DFT results

With PBEsol on HSE06 geometries, we obtain for a sulfur–beryllium defect pair (S_N–Be_Al) in aluminum nitride (charge +1, spin 1/2, about Cs symmetry, nucleus: Al with 4 N at 1.89 to 1.90 Å, 1.9 Å from the atom with the most spin) (remark: the isotropic part lacks core polarization) an isotropic component of the aluminum-27 hyperfine interaction of -20.3 MHz and an axial part b of the aluminum-27 hyperfine interaction (A∥ = A_iso + 2b) of 0.60 MHz.
With r2SCAN on HSE06 geometries, we obtain for interstitial Rh in alpha-Al2O3 [R-3c] (charge 0, spin 1/2, about C1 symmetry, nucleus: Al with 6 O at 1.85 to 1.97 Å, 3.99 Å from the atom with the most spin) (remark: the isotropic part lacks core polarization) an isotropic component of the aluminum-27 hyperfine interaction of 16.7 MHz and an axial part b of the aluminum-27 hyperfine interaction (A∥ = A_iso + 2b) of 1.37 MHz.